DFT results

crystal  symmetry  case  theory  remark  result
guanajuatite (Bi₂Se₃)  -  substitutional As on the Se site (AsSe), Wyckoff position 4c at (0.37, 0.25, 0.55), growth conditions giving the defect its lowest formation energy  r²SCAN+rVV10 with HSE06 band edges  -  formation energy with Fermi level in mid gap 0.70 eV
delafossite CuScO2  R-3m  -  DFT (r2SCAN)  -  energy of formation -2.59 eV/atom
LiB13C2  Imma  B vacancy, site 4e at 0 0.25 0.86  r²SCAN with HSE06 band edges  further charges may be stable  emission width at 300 K (electron capture at charge 0) 0.48 eV
orthorhombic Ca₂Al₂O₅  #46  substitutional Li on the Ca site (LiCa)  r²SCAN with HSE06 band edges  further charges may be stable  transition level above valence band (0/-1) 1.09 eV; transition level below conduction band (0/-1) 4.21 eV
MgₓZn₁₋ₓTe (x = 0.886)  #186  configurationally random alloy  hybrid DFT (HSE06)  -  calculated band gap with spin-orbit coupling 2.91 eV; calculated gap bowing 0.86 eV
hafnon (HfSiO₄)  -  B-Y pair (BSi–YHf)  hybrid DFT (HSE06)  shallow levels aren't counted  highest stable charge 0 e; lowest stable charge -2 e
triclinic C₁₈H₂₀CuN₄O₆(11̄1) surface  #2  top layer H, then OH₄, from the bulk band edges  hybrid DFT (HSE06)  -  electron affinity 2.84 eV
Bi2O3  P21/c  S on O's site, site 4e at 0.07 0.13 0.82, in the growth that favours it most  r²SCAN with HSE06 band edges  further charges may be stable  formation energy with Fermi level in mid gap 1.31 eV
Nb  Im-3m  He migration by the interstitial mechanism, bcc  DFT (r2SCAN)  -  migration barrier (in all three dimensions) 0.09 eV
nordenskiöldine (CaSn(BO₃)₂)  -  neutral Sn vacancy (VSn), Sn-rich limit  DFT (r2SCAN)  -  unrelaxed formation energy 13.26 eV; change of net moment 2 μB
wurtzite GaN  P63mc  Ca on Ga's site next to Sc on Ga's site  hybrid DFT (HSE06)  -  net spin moment (charge +1) 2 μB; net spin moment (charge 0) 1 μB; net spin moment (charge -1) 0 μB
orthorhombic Cr₂ZrTaO₈(110) surface  #65  top layer 2 O, then 2 Cr  DFT (r2SCAN)  -  work function 6.05 eV
tetragonal TbNi₂B₂C  #139  -  DFT (r2SCAN)  -  energy of formation -0.57 eV/atom
Cu2ZnSnS4  I-42m  (001) surface, ending in half a plane of Cu over 2 S, from the bulk band edges  hybrid DFT (HSE06)  -  electron affinity 4.25 eV
TlTaS3  Pnma  S vacancy, site 4c at 0.25 0.25 0.79  DD-RSH-CAM  further charges may be stable  transition level above valence band (+2/+1) 1.14 eV; transition level below conduction band (+2/+1) 0.02 eV; transition level above valence band (+1/0) 1.16 eV; transition level below conduction band (+1/0) 0.00 eV
trigonal Mg₂CdO₃  #164  H interstitial defect (Hᵢ)  r²SCAN with HSE06 band edges  -  transition level above valence band (+1/0) 3.62 eV; transition level below conduction band (+1/0) 0.03 eV
orthorhombic BeSiN₂  #33  Be-on-Si antisite (BeSi)  r²SCAN with HSE06 band edges  -  zero phonon line (electron capture at charge -1) 4.31 eV; relaxation energy (electron capture at charge -1) 1.11 eV; mean phonon energy (electron capture at charge -1) 86 meV; lower bound on the Huang Rhys factor (electron capture at charge -1) 12.9; classical barrier to nonradiative capture (electron capture at charge -1) 2.30 eV; emission peak if radiative (electron capture at charge -1) 3.20 eV
K2RuONI5  Pnma  I migration by the vacancy mechanism, charge: -1, path: the easiest that leads in all three directions  r²SCAN+rVV10 on a learned potential's paths  -  migration barrier in all three directions 0.99 eV
orthorhombic CaMg₂Au(001) surface  #63  top layer Mg, then CaAu  DFT (r2SCAN)  -  outer atoms move out from slab middle (Mg) -0.12 Å
monoclinic La₃Ni₄Al₂(100) surface  #12  top layer a half layer of La, then Ni  DFT (r2SCAN)  -  surface energy 1.05 J/m2
sinoite (Si₂ON₂)  -  substitutional B on the Si site (BSi)  hybrid DFT (HSE06)  further charges may be stable  transition level above valence band (+1/0) 0.17 eV; transition level below conduction band (+1/0) 6.42 eV; transition level above valence band (0/-1) 1.06 eV; transition level below conduction band (0/-1) 5.53 eV
chalcopyrite ZnGeP2  I-42d  O on P's site  hybrid DFT (HSE06)  -  transition level above valence band (+1/0) 0.92 eV; transition level below conduction band (+1/0) 0.97 eV; transition level above valence band (0/-1) 0.95 eV; transition level below conduction band (0/-1) 0.94 eV
A-type La₂O₃  -  Si-Si pair (SiLa–SiLa)  hybrid DFT (HSE06)  the host may rearrange around Si_La–Si_La(-2)  transition level above valence band (0/-2) 4.55 eV; transition level below conduction band (0/-2) 0.76 eV
monoclinic ZrO₂  -  Cl-Ge pair (ClO–GeZr)  DFT (r2SCAN)  Cl_O–Ge_Zr(+5) may not be converged; the host may rearrange around Cl_O–Ge_Zr(+5)  transition level above valence band (+5/+1) -0.36 eV
chalcopyrite MgSnSb₂  -  substitutional O on the Sb site (OSb), in the growth regime where the defect forms most readily  r²SCAN+rVV10 with HSE06 band edges  -  formation energy with Fermi level at valence band top (charge +1) 2.96 eV; formation energy with Fermi level at valence band top (charge 0) 3.14 eV; formation energy with Fermi level at valence band top (charge -1) 3.47 eV
YAlCO  P63mc  (10-10) surface, ending in half a plane of Al2O2 over YC  DFT (r2SCAN)  -  tensile surface stress averaged over directions 2.2 N/m
GeAsSe  C2/m  I on Se's site, in the growth that favours it most  r²SCAN+rVV10 with HSE06 band edges  further charges may be stable  formation energy with Fermi level in mid gap 1.68 eV
tetragonal La₂Sb(001) surface  #139  top layer La, then Sb  r²SCAN+rVV10  -  outer atoms move out from slab middle (La) -0.19 Å
cubic Y₂O₃  #206  N-vacancy pair (NO–VO)  DFT (r2SCAN)  -  metastable transition level above valence band (+4/+3) 0.68 eV; metastable transition level above valence band (+3/+2) 0.51 eV
monoclinic Mg₅CdS₆  #12  Cd-on-S antisite (CdS), Wyckoff position 4i (0.24, 0, 0.76)  DD-RSH-CAM  further charges may be stable  transition level above valence band (+2/+1) 2.78 eV; transition level below conduction band (+2/+1) 0.90 eV; transition level above valence band (+1/0) 3.01 eV; transition level below conduction band (+1/0) 0.68 eV; transition level above valence band (0/-1) 3.29 eV; transition level below conduction band (0/-1) 0.40 eV
Co2Ge  Pnma  dilute S solute  DFT (r2SCAN)  it replaces Ge; with a chemical potential of -0.21 eV for the replaced atom  heat of solution from its element 0.02 eV
bixbyite In₂O₃  -  W-H pair (W_In–Hᵢ)  DFT (r2SCAN)  -  transition level above valence band (+4/+3) 1.74 eV